DFT results

Task: estimate the DFT (PBEsol) result for Ag₂Al₄CoNi (No. 47).
Answer: net magnetic moment 0.04 μB/atom

Q: What does hybrid DFT (HSE06) give for S₂Se₂VZn₂ (No. 5) (1/1 superlattice)?
A: The net magnetic moment is 0.14 μB/atom.

Q: What does DFT (r2SCAN) give for ClEuH (No. 129)?
A: The net magnetic moment is 2.33 μB/atom.

Task: estimate the DFT (PBEsol) result for MnSnNi6 (P4/mmm) (2 + 2 superlattice).
Answer: net magnetic moment 0.58 μB/atom

Task: estimate the DFT (PBEsol) result for Al₂Co₂NbRu₂Ta (No. 115) (2/2 superlattice).
Answer: net magnetic moment 0.24 μB/atom

Q: What does DFT (PBEsol) give for Co₂PtTi (No. 123)?
A: The net magnetic moment is 0.40 μB/atom.

Q: What does optB88-vdW give for Ge₂LuMn₂Ru₂ScSi₂ (No. 21) (1/1 superlattice)?
A: The net magnetic moment is 0.55 μB/atom.

Task: estimate the WC result for CrCu₂In (No. 225).
Answer: net magnetic moment 0.83 μB/atom

Q: What does AM05 give for CoTi (No. 221)?
A: The net magnetic moment is 0.20 μB/atom.

Task: estimate the DFT (r2SCAN) result for CoCuTiW (No. 6) (remark: doubtful).
Answer: net magnetic moment 0.18 μB/atom

Task: estimate the DFT (LDA) result for AlNa₂Te₄Ti (No. 164) (1/1 superlattice).
Answer: net magnetic moment 0.11 μB/atom

Task: estimate the DFT (r2SCAN) result for Ag₄Al₂MnZn (No. 123).
Answer: net magnetic moment 0.48 μB/atom